DFT results

formula	space group	method	result
SrPd$_2$SiAs	I4mm	r²SCAN	resistivity times mean free path along worst axis 18.0 ×10⁻¹⁶ Ω m²
Ca$_2$GaTcO$_6$	P2$_1$/c	r²SCAN	resistivity times mean free path along worst axis 228 ×10⁻¹⁶ Ω m²; spin polarisation of current 100 %